Computed values

MACE-MPA-0 (machine-learned potential) gives NiCoMn₂Y₂Ge₄ (C222) (remark: without LO-TO splitting) an ω_max(Γ) of 252 cm^-1.
r²SCAN predicts that Sr₄AsI₅ (C2/m) (remark: without LO-TO splitting) has an ω_max(Γ) of 158 cm^-1.
HSE06 gives Y₃AsTe₂ (P3̄m1) (-0.75% (0001) biaxial strain) (remark: without LO-TO splitting) an ω_max(Γ) of 214 cm^-1.
SevenNet-0 (machine-learned potential) predicts that ZnCd₂Te₃ (P3m1) (+1% (0001) biaxial strain) (remark: without LO-TO splitting) has an ω_max(Γ) of 156 cm^-1.